Simulation summary

the second intermediate in the aqueous cleavage of the Zn-O bond of Zn(OH)(H2O)2-OIn(OH)2(H2O) (a cluster model of an oxide of In, Ga, Zn or Sn, such as IGZO or ITO) by H2O2 (keeping its O-O bond) (3 further explicit waters, etchant at 1 mol/L, a path on which the metal first binds the new group; at this point: with the bond whole and a new group other than water on the metal) was studied in ωB97M-V/SMD//B3LYP-D4, where its Zn-O Wiberg bond order (bond to the leaving group) equals 0.16, its partial charge on the central Zn from IAO population analysis equals 1.55 e and its leaving-oxygen IAO charge equals -1.03 e.

Within ωB97M-V/SMD//B3LYP-D4, the second transition state in the aqueous cleavage of the Zn-O bond of Zn(OH)(H2O)2-OIn(OH)2(H2O) (a cluster model of an oxide of In, Ga, Zn or Sn, such as IGZO or ITO) by HCl (3 further explicit waters, etchant at 1 mol/L, its parts already together, a path on which the metal first binds the new group; at this point: Zn-O forms and Zn-O breaks) is found to have a Zn-O Wiberg bond order (bond to the leaving group) of 0.05, a partial charge on the central Zn from IAO population analysis of 1.52 e, a leaving-oxygen IAO charge of -0.95 e and a forming-bond Zn–O Wiberg index of 0.11.